Simulation summary

Sc₂ZnSi₂ (P4/mbm, No. 127) / r2SCAN / volume 17.2 Å³/atom
BaFe₂SbAs (I4mm, No. 107) / PET-OMat-S (machine-learned potential) / bulk modulus 53 GPa
LaNbS₄ (C2/c, No. 15) / r2SCAN / electron effective mass 0.53 m_e
CrB-type vanadium monoboride (Cmcm, No. 63) / PBEsol / formation energy -0.91 eV/atom [expt.: formation enthalpy = -33.1 kcal/mol (298 K)]